Computed values

formula	symmetry	case	method	remark	substitution energy E_sub [eV]
Al3B3P4As2	Cm	Cd substituting for Al (site 1 of 3), 1 in 6	DFT-LDA	doubtful: it includes the strain energy of another functional's geometry	1.5
ordered SnS0.25Se1.75	-	Sb(Se) center (site 7 of 7) in a sheet, 1 out of 21	SCAN+rVV10	doubtful: it includes the strain energy of another functional's geometry	1.8
AlZnLa	No. 129	In(Al) center, 1 out of 8	HSE06 hybrid DFT	-	0.1
GeBi2Te4	No. 166	Hg(Bi) center, 1 out of 8	rVV10	-	0.9